crystal & space group & system & theory & remark & result \\
\hline
monoclinic HfO2 & P21/c & Ti on Hf's site next to interstitial Li, net spin 0 μB at charge +1 and 1 μB at charge 0 & r2SCAN meta-GGA & - & offset ΔQ of the potential energy curve minima for charge states +1 and 0 1.68 amu^½ Å; largest single-atom relaxation between charge states +1 and 0 0.11 Å \\
amorphous InGaZnO$_{4}$ (a-InGaZnO$_{4}$) & - & O atom (neighbours Ga at 1.85 Å (which has 4 O), Zn at 2.01 Å (2 O), In at 2.11 Å (5 O); 3.26 Å from the defect) at an O vacancy with one H 2.2 Å away (charge -1; as H on metal; the missing O was bonded to 1 Ga and 2 Zn; the metals nearest to the vacant site are Zn at 1.6 Å, Ga at 1.7 Å, Zn at 1.7 Å, Zn at 2.7 Å and Zn at 3.3 Å) & HSE06 ΔSCF on r²SCAN geometries & not checked against measurements; a learned potential made the glass; it may ionize in a larger cell; metals trap two of the electrons, and in HSE06 such forms are almost never as stable as charge +1; without the cell's charged background, about 0.2 eV higher per unit of positive charge & XPS chemical shift ΔE$_{b}$ of the O 1s level relative to its mean in the defect-free film -0.09 eV \\
the reaction Al(N(CH3)2)(Cp)* → Al(N(CH3)2)* + (Cp)* on Al/Cu-terminated η2-CuAl(001) (axes b < c < a) & - & - & harmonic transition-state theory on RPBE//rev-vdW-DF2 & - & lg(k$_{fwd}$/s⁻¹) at 200 °C 6.2; lg(k$_{fwd}$/s⁻¹) at 300 °C 7.2; lg(k$_{fwd}$/s⁻¹) at 400 °C 7.9; log10 of the backward rate constant in site⁻¹ s⁻¹ at 300 °C and unit coverages 7.0 \\
Si–Si bond oxidation by H$_{2}$O$_{2}$ in the presence of NH$_{3}$ in water (SiH$_{2}$(OH)-SiH$_{3}$ cluster model of Si) & - & microsolvated by 3 additional waters, 1 M etchant with its components preassociated, oxidation via a stepwise route & ωB97M-V/C-PCM//B3LYP-D4 & this method missed its lab check & ΔG(separated reactants → reactant complex) at 25 °C 22.1 kJ mol⁻¹; Gibbs free energy difference ΔG at 25 °C of transition state 1 (Si-O formation accompanied by H transfer) with respect to the sum of the isolated reactants 41.6 kJ mol⁻¹; Gibbs free energy change for forming the intermediate adduct from the separated reactants at 25 °C 38.5 kJ mol⁻¹; TS2 free energy relative to the sum of the isolated reactants (Si-O forms as Si-Si and O-O break with H transfer, T = 25 °C) 54.9 kJ mol⁻¹; free energy of the product complex with respect to the isolated reactants at 25 °C -518.0 kJ mol⁻¹ \\
shorted thin-film capacitor of wurtzite-structured Al$_{0.67}$Sc$_{0.33}$N(0001) with Ti-terminated TiN(111) as top and bottom electrodes & - & 8 cation planes thick, ordered alloy with zigzag chains of the rarer cation, rock-salt TiN strained to fit the film, abrupt single-domain model, with Ru in place of the metal of the electrode's first plane at its top interface, polarized toward the top interface, planes counted from the interface that the polarization points away from & r²SCAN+rVV10 & not checked against measurements; the electrode is strained by up to 5.6% & cation ⟨q$_{Bader}$⟩ in cation layer 7 2.23 e; cation ⟨q$_{Bader}$⟩ in cation layer 8 2.13 e \\
cubic Y$_{2}$O$_{3}$ & - & Al–H complex ($\mathrm{Al_{Y}}$–$\mathrm{H_{i}}$), charge +2, spin 1/2, on the Y site with 6 O at a mean 2.28 Å, about C1 symmetry, nucleus: Al with 4 O at 1.80 to 1.82 Å, part of the defect, 3.09 Å from the atom with the most spin & r²SCAN on HSE06 geometries & the isotropic part lacks core polarization & isotropic ²⁷Al HFCC -4.18 MHz; ²⁷Al anisotropic hyperfine constant b (A∥ = a + 2b) 0.39 MHz \\
AlCl3 adsorbed on Al-terminated RuAl(100) precovered with 1.9 dmbd per nm² & - & 1.61 nm² cell, dmbd: 2,3-dimethylbutadiene & rev-vdW-DF2 & this method missed its lab check on clean surfaces & chemisorption or physisorption energy (negative if bound) -2.50 eV \\
K on Ti's site in amorphous TiN & - & mean over sites & r2SCAN meta-GGA & not checked against measurements; a learned potential made the glass & E$_{sub}$ with μ_K and μ_Ti set to the bulk elements 4.07 eV \\